First-principles data

crystal  symmetry  functional  result
Pb2Sb2O4BrCl  Amm2, no. 38  r2SCAN meta-GGA  density 7.095 g/cm³; mean distance to the nearest neighbour 2.407 Å; lattice constant a 5.481 Å; lattice constant b 5.667 Å; lattice constant c 12.62 Å; mean distance from Br to its 16 nearest neighbours 3.565 Å
Ga2Ni4ZrSc  P-6m2, no. 187  r2SCAN meta-GGA  resistivity from phonons at 300 K (in the basal plane) 22.09 μΩ cm; resistivity from phonons at 300 K (along c) 49.67 μΩ cm; electron-phonon coupling constant λ 0.437; electrons' mean free path at 300 K 4.622 nm